Y₂Ge₅(001) surface (space group Pmmn); r2SCAN; surface formation energy 1.00 J m⁻²
AgZn₂InTe₄(102) surface (space group I4̄2m); r2SCAN; surface formation energy 0.30 J m⁻²
Na₂SnTeO₆(010) surface (space group P2₁/c); r2SCAN; surface formation energy 1.44 J m⁻²
HeLu₂Hf₂O₇(331) surface (space group Fd3̄m); r2SCAN (remark: may be polar); surface formation energy 1.06 J m⁻²